Simulation summary

Compound & Space group & System & Method & Thermopower S with 1e+18 carriers/cm³ at 600 K [μV/K] & Thermopower S with 1e+19 carriers/cm³ at 600 K [μV/K] & Thermopower S with 1e+20 carriers/cm³ at 600 K [μV/K] & Thermopower S with 1e+21 carriers/cm³ at 600 K [μV/K] \\
\hline
ullmannite-type IrSbSe & P213 & holes & HSE06 + spin-orbit coupling & 632 & 435 & 245 & 97 \\
AlSiCN & P3m1, no. 156 & conduction electrons & r²SCAN + spin-orbit coupling & -664 & -466 & -272 & -105 \\